Computed values

SrCuP3 in P212121
functional: r2SCAN meta-GGA
bulk elastic modulus: 67 GPa

Bi2S3 in R-3m
functional: r²SCAN+rVV10
mass density: 6.52 g/cc
signed distance to the hull of all other phases (positive above): 33 meV per atom
cohesion energy: 3.29 eV/atom
expt.: Bi2S3 (Pnma): cohesive energy = 1393.7 kJ/mol (298.15 K, enthalpy of atomisation at 298 K); Bi2S3 (bismuthinite, Pnma): density = 6.8 g/cm³ (specific gravity of mineral)